At the r²SCAN level, a H–Ge defect pair (H(i)–Ge(Ga)) in wurtzite gallium nitride (spin state with total moment 0 μB for defect charge +2 and 1 μB for defect charge +1, metastable form of the defect at charge +2) (remark: one charge is never the lowest (negative U); the pair isn't bound at some charges; such energies were too low in their lab check) shows a Franck-Condon photoionization energy for electron release from charge +1 of 1.93 eV and a photon energy of vertical emission on hole capture at charge +1, if radiative of 0.44 eV.
According to r2SCAN+rVV10 on r2SCAN geometries, an added indium atom in amorphous SiO2 of low density (+2 charge state, Fermi level at the middle of the gap, averaged over supercells using the most stable site in each) (remark: not checked against measurements; the glass is a bond-switching model) has a solution energy referenced to bulk In of 3.88 eV and a solution energy referenced to the isolated In atom of 1.23 eV.
At the rev-vdW-DF2 with spin-orbit coupling level, 2L MoSi2N4 (parallel, AbBcBbA BcCaCcB) (stacking sequence read from the bottom up, capital letters denote anions) (remark: not checked against measurements) shows an energy of the valence band top at the Gamma point measured from the vacuum level above of -5.434 eV, a fraction of the VBM probability density in layer 1 from the bottom of 91 %, a fraction of the VBM probability density in layer 2 from the bottom of 9 %, a CBM at K vs. vacuum (top surface) of -3.836 eV, a proportion of the conduction-band-edge state localised in layer 1 from the bottom of 0.00 % and a proportion of the conduction-band-edge state localised in layer 2 from the bottom of 100 %.
According to LAK + Landauer transport, the Σ85 (13 1 0)[001] symmetric tilt grain boundary in bcc Mo (remark: the same calculation in r2SCAN missed its lab check) has a specific resistance of 0.303 fΩ m², an electron reflection coefficient R (mean) of 26.6 % and a Landauer conductance divided by cross-sectional area of 0.8783 ×10¹⁵ S/m².